Calculated properties

Within r2SCAN+U+rVV10, Co1 H2 O2 (#12) is found to have a theoretical density of 3.91 g cm⁻³ and an energy relative to competing phases of -14 meV per atom. Experimentally, Co1 H2 O2 (β, C6 type, P-3m1) has a density of 3.81 g/cm³.
Hf3FeCo8 (R3m) was studied in r2SCAN meta-GGA, where its atomic volume equals 13 Å3/atom.
Fe1 Pd5 (#65) was studied in r2SCAN meta-GGA, where its calculated bandgap of the N-filled structure equals 0.00 eV.
Ba2CoReO6 (Fm-3m) was studied in r2SCAN+U, where its theoretical density equals 7.71 g cm⁻³ and its energy relative to competing phases equals 12 meV per atom.